Simulation summary

Within r2SCAN+rVV10, a w-Al$_{0.67}$Sc$_{0.33}$N(0001) capacitor (W(110) electrodes, shorted, V = 0) (8 cation planes thick, ordered alloy with zigzag chains of the rarer cation, bcc W strained to fit the film, abrupt single-domain model, with 1 N added for each outermost cation at its top interface, polarized away from the top interface, at the interface that the polarization points away from) (remark: not checked against measurements; an electrode reconstructed) is found to have an areal density of contacts from the film's Al to the electrode's W of 4.8 per nm², a shortest length of contacts from the film's Al to the electrode's W of 3.12 Å and a mean length of contacts from the film's Al to the electrode's W of 3.16 Å.